DFT results

HSE06 hybrid DFT run on Li2ZrTeO6 in R3 (remark: without LO-TO splitting) finished: highest Γ-point phonon frequency = 833 cm⁻¹